Calculated properties

Within r2SCAN, 2H-WSSe ((0001) biaxial strain, ε = +1%) is found to have a m_e* of 0.51 mₑ. Ga2 S1 Se1 (No. 187) (+2% [1-100] uniaxial strain) was studied in optB88-vdW, where its m_e* equals 0.14 mₑ. Within WC, Al1 N2 Y1 (No. 115) is found to have a m_e* of 0.29 mₑ. Al4 S1 Se3 (No. 156) was studied in r2SCAN, where its m_e* equals 0.70 mₑ. Experiment gives BaTiO3 (phase not stated) an electron mass of 10 m_e (smallest effective mass, slightly oxygen-deficient). Within PBE, cubic perovskite barium titanate is found to have a m_e* of 0.60 mₑ. Ag2 Cl6 Li1 Sc1 (No. 225) (at 1.5 GPa) was studied in r2SCAN, where its m_e* equals 0.38 mₑ. α-quartz-type gallium arsenate (No. 152) (-2.4% [11-20] uniaxial strain, lateral dimensions fixed) was studied in PBEsol, where its m_e* equals 0.41 mₑ. Within LDA, a nanosheet of Hf1 Se4 Zr1 (uniaxially strained by +3% along a shortest lattice vector, transverse dimensions unchanged) is found to have a m_e* of 0.29 mₑ. Lu1 Nb1 O6 Sr2 (No. 38) was studied in LDA (remark: doubtful), where its m_e* equals 2.13 mₑ. As measured, unstrained TiO2 (anatase, I41/amd) has an electron mass of 1 m_e (smallest effective mass, slightly oxygen-deficient). rutile titanium dioxide (No. 136) ((001) biaxial strain, ε = +1.5%) was studied in GFN1-xTB (tight binding), where its m_e* equals 1.18 mₑ. Within LDA, Bi2 Ge1 Sb2 Te7 (No. 156) ((0001) biaxial strain, ε = -1%) (remark: doubtful: the gap is so narrow that the bands may be inverted) is found to have a m_e* of 0.11 mₑ. In the lab, SiO2 (amorphous) shows an electron mass of 0.5 m_e (film, tunnelling effective mass, thermally grown thin oxide, Fowler-Nordheim tunnelling). low quartz (silica) ((0001) biaxial strain, ε = -1%) was studied in LDA, where its m_e* equals 0.49 mₑ. Within PBE+D3(BJ), CdI2-type hafnium disulfide (-2% [1-100] uniaxial strain) is found to have a m_e* of 0.49 mₑ. Cs3 Nb1 O8 (No. 121) was studied in PBE, where its m_e* equals 1.93 mₑ. Within LAK, Hf2 S6 Ti1 (No. 12) ((001) biaxial strain, ε = -1%) is found to have a m_e* of 0.73 mₑ. Within PBEsol, Bi1 C2 Cu1 O6 (No. 148) is found to have a m_e* of 1.51 mₑ. Within PBEsol, C6 Si5 Sn1 (No. 8) ((001) biaxial strain, ε = +2.4%) is found to have a m_e* of 0.46 mₑ. Within PBE, Cd1 Hg1 S4 Zn2 (No. 8) ((010) biaxial strain, ε = -3.6%) is found to have a m_e* of 0.12 mₑ. Within GLLB-SC, Be3 Cd3 S5 Se1 (No. 156) (-1% [0001] uniaxial strain) is found to have a m_e* of 0.28 mₑ. Within LDA, O9 Sr3 Ti2 Zr1 (No. 65) (biaxially strained by -2.25% in the (001) plane, cell otherwise fixed) is found to have a m_e* of 0.55 mₑ. Within r2SCAN, Nb1 O10 Ta3 (No. 25) (+4.5% [001] uniaxial strain) is found to have a m_e* of 0.63 mₑ. Within PBEsol, Cd1 O6 Sn2 Zn1 (No. 146) (+2.25% [0001] uniaxial strain, lateral dimensions fixed) is found to have a m_e* of 0.17 mₑ. Hf5 S9 Se1 (No. 156) was studied in PBE+D3(BJ), where its m_e* equals 0.54 mₑ. Al2 Ga1 In1 O6 (No. 146) was studied in PBE, where its m_e* equals 0.29 mₑ.